formula & space group & theory & plasma frequency [eV] & Fermi-surface rms average of v$_{F}$ [×10⁵ m/s] & λ × ρ$_{0}$ [×10⁻¹⁶ Ω m²] & lowest plasma frequency ω$_{p}$ [eV] & Drude plasma energy (maximum over directions) [eV] & ρλ product along the best axis [×10⁻¹⁶ Ω m²] \\
\hline
CaPd$_{4}$Zn$_{2}$In & R-3m & r2SCAN & 6.10 & 7.53 & 10.3 & 5.35 & 6.44 & 9.42 \\